Computed values

1. BaS3 [P21212], (111) surface, ending in S over Ba, from the bulk band edges: r2SCAN+rVV10 ionization energy 4.72 eV